DFT (LDA) run on Y2CoReCSi2 (space group No. 8), in the Y2CoMnCSi2 lattice finished: average DOS within approximately ±0.2 eV of the Fermi level = 0.442 states/eV per atom
hybrid DFT (HSE06) run on Y3Sc3Al2N8 (space group No. 160), -0.75% strain applied along the [1-100] axis finished: computed direct gap Eg,dir = 1.822 eV, strain energy Es = 0.603 meV per atom, uniaxial tensile stress (negative in compression) = -2.222 GPa
DFT-PBEsol run on ScNi5 (space group No. 191), applied [1-100]–[11-20] shear of +6.75% finished: mean distance to the closest neighbouring atom = 2.367 angstrom, distance from nickel to the closest atom in its first coordination shell = 2.270 angstrom, maximum distance from Ni to its first-shell neighbors = 2.407 angstrom
MACE-MPA-0 (machine-learned potential) run on Co2PdPtFe8 (space group No. 12) finished: E_f = 0.01 eV per atom
DFT-PBEsol run on RbLiCuAs (space group No. 11), ε_biax = +3% in the (001) plane, all other strains zero finished: computed energy gap = 0.52 eV
PET-OMat-S (machine-learned potential) run on MgY2Ag (space group No. 225) (remark: without LO-TO splitting) finished: top zone-centre optical mode = 221 cm^-1
HSE06+D3 run on C2Cl3N (space group Cmc21), at 3 GPa finished: conduction-band effective mass = 1.11 m_e
DFT-PBEsol run on Ta3TiRh4Cu16 (space group No. 215), under 4 GPa finished: average DOS within approximately ±0.4 eV of the Fermi level = 0.473 states/eV per atom